{"formula": "Si–Cl bond-breaking reaction of SiH(SiH₃)₂–Cl, a cluster model for Si following halogen-based etching, with HF₂⁻(aq)", "case": "microsolvated by 3 extra waters, 1 mol/L etchant, associative route", "xc": "LC-ωPBE-D3(BJ)/SMD//B3LYP-D4", "remark": "this method missed its lab check; rough, as its top isn't a saddle", "Gibbs energy barrier at 25 °C (largest rise from the reactants or any minimum reached first) [kJ/mol]": 30.6, "log10 of the Eyring rate per bond in s⁻¹ (25 °C, 1 mol/L of etchant)": 7.4}
{"formula": "W-O bond breaking by acid hydrolysis (H₃O⁺, aqueous) in the WO₂(OH)-OWO₂OH cluster model of WO₃", "case": "hydrolytic pathway, 1 M etchant, 4 added explicit waters", "xc": "LC-ωPBE-D3(BJ)/SMD//B3LYP-D4", "remark": "this method missed its lab check; the vibrations don't confirm a saddle; the metal has fewer neighbors than in many solids, so may react far more easily than its film; the metal may hold too few waters; ωB97M-V's barriers on metals are below measured ones; forms with a further bridge, which can be much lower, were left out", "Gibbs energy barrier at 25 °C (largest rise from the reactants or any minimum reached first) [kJ/mol]": 42.0, "log10 of the Eyring rate per bond in s⁻¹ (25 °C, 1 mol/L of etchant)": 5.4}
{"formula": "the aqueous oxidation of the Si-Si bond of Si(OH)3-SiH2OH (a cluster model of silicon) by peracetic acid", "case": "3 further explicit waters, etchant at 1 mol/L, multistep oxidation", "xc": "ωB97M-V/SMD//B3LYP-D4", "remark": "this method missed its lab check; a lower path may exist", "Gibbs energy barrier at 25 °C (largest rise from the reactants or any minimum reached first) [kJ/mol]": 84.9, "log10 of the Eyring rate per bond in s⁻¹ (25 °C, 1 mol/L of etchant)": -2.1, "log10 of the second-order Eyring rate constant per bond in L mol⁻¹ s⁻¹ (25 °C, dilute limit)": -2.1}
{"formula": "Si-Si cleavage step of SiGe etching by aqueous HF (modeled with the Si(OH)₃-Si(GeH₃)₃ cluster)", "case": "3 additional explicit water molecules, 1 M etchant, associative pathway, not the lowest path found", "xc": "PBE0-D3(BJ)/SMD//B3LYP-D4", "remark": "this method missed its lab check", "Gibbs energy barrier at 25 °C (largest rise from the reactants or any minimum reached first) [kJ/mol]": 61.5}
{"formula": "wet-etch step in which H₃PO₄ in water breaks the Ge-O bond of Ge(OH)₃-OSiH₃ (cluster model of the oxide formed on SiGe)", "case": "2 additional explicit water molecules, 1 M etchant, associative pathway, not the lowest path found", "xc": "r2SCAN-D4/SMD//B3LYP-D4", "remark": "this method missed its lab check", "Gibbs energy barrier at 25 °C (largest rise from the reactants or any minimum reached first) [kJ/mol]": 33.5}
{"formula": "Si-O bond breaking by acid hydrolysis (H₃O⁺, aqueous) in the Si(OH)₂F-OSi(OH)₃ cluster model of SiO₂", "case": "no further explicit waters, etchant at 1 mol/L, associative path", "xc": "r2SCAN-D4/SMD//B3LYP-D4", "remark": "this method missed its lab check; with so few waters the barrier may be far off", "Gibbs energy barrier at 25 °C (largest rise from the reactants or any minimum reached first) [kJ/mol]": 99.4, "log10 of the Eyring rate per bond in s⁻¹ (25 °C, 1 mol/L of etchant)": -4.6}
{"formula": "aqueous GeH(SiH₃)₂-OH + HF₂⁻ reaction (Ge–O cleavage, SiGe cluster model)", "case": "microsolvated by 3 extra waters, 1 mol/L etchant, associative route", "xc": "LC-ωPBE-D3(BJ)/SMD//B3LYP-D4", "remark": "this method missed its lab check", "Gibbs energy barrier at 25 °C (largest rise from the reactants or any minimum reached first) [kJ/mol]": 45.2, "log10 of the Eyring rate per bond in s⁻¹ (25 °C, 1 mol/L of etchant)": 4.9}
{"formula": "SiH(CH₃)₂-OSiH₃ (cluster model of a silylated oxide or low-k film) undergoing Si-O bond cleavage by HF in water", "case": "microsolvated by 3 extra waters, 1 mol/L etchant, associative route", "xc": "ωB97M-V/SMD//B3LYP-D4", "remark": "this method missed its lab check", "Gibbs energy barrier at 25 °C (largest rise from the reactants or any minimum reached first) [kJ/mol]": 85.9, "log10 of the Eyring rate per bond in s⁻¹ (25 °C, 1 mol/L of etchant)": -2.3, "log10 of the second-order Eyring rate constant per bond in L mol⁻¹ s⁻¹ (25 °C, dilute limit)": -2.3}
{"formula": "the aqueous cleavage of the Si-O bond of Si(CF3)(OH)2-OSiH3 (a cluster model of a low-k film or a silane's monolayer) by OH⁻", "case": "3 further explicit waters, etchant at 1 mol/L, associative path", "xc": "r2SCAN-D4/SMD//B3LYP-D4", "remark": "this method missed its lab check", "Gibbs energy barrier at 25 °C (largest rise from the reactants or any minimum reached first) [kJ/mol]": 47.8, "log10 of the Eyring rate per bond in s⁻¹ (25 °C, 1 mol/L of etchant)": 4.4}
{"formula": "acidic Si–O hydrolysis (cluster: Si(OSiH₃)(CH₃)₂-OSiH₃, model for: low-k SiCOH, etchant: aq. H₃O⁺)", "case": "3 additional explicit water molecules, 1 M etchant, associative pathway, not the lowest path found", "xc": "LC-ωPBE-D3(BJ)/SMD//B3LYP-D4", "remark": "this method missed its lab check; probably too high, as the hydronium must stay beside the bond", "Gibbs energy barrier at 25 °C (largest rise from the reactants or any minimum reached first) [kJ/mol]": 91.9}
{"formula": "the aqueous cleavage of the Hf-N bond of Hf(OH)3-NHHf(OH)3 (a cluster model of the oxidised surface of a nitride of Hf) by HF2⁻", "case": "3 further explicit waters, etchant at 1 mol/L, a path on which the metal first binds the new group", "xc": "ωB97M-V/C-PCM//B3LYP-D4", "remark": "this method missed its lab check; rough, as its top isn't a saddle; the metal has fewer neighbors than in many solids, so may react far more easily than its film; the metal may hold too few waters; ωB97M-V's barriers on metals are below measured ones; forms with a further bridge, which can be much lower, were left out", "Gibbs energy barrier at 25 °C (largest rise from the reactants or any minimum reached first) [kJ/mol]": 64.8, "log10 of the Eyring rate per bond in s⁻¹ (25 °C, 1 mol/L of etchant)": 1.4}
{"formula": "the aqueous cleavage of the Ge-Ge bond of GeH(OH)2-GeH3 (a cluster model of germanium) by OH⁻ with N(CH3)4⁺", "case": "3 further explicit waters, etchant at 1 mol/L, its parts already together, associative path", "xc": "LC-ωPBE-D3(BJ)/SMD//B3LYP-D4", "remark": "this method missed its lab check; ωB97M-V's barriers for Ge and SiGe are far above those from measured etch rates", "Gibbs energy barrier at 25 °C (largest rise from the reactants or any minimum reached first) [kJ/mol]": 75.4, "log10 of the Eyring rate per bond in s⁻¹ (25 °C, 1 mol/L of preassociated etchant)": -0.4}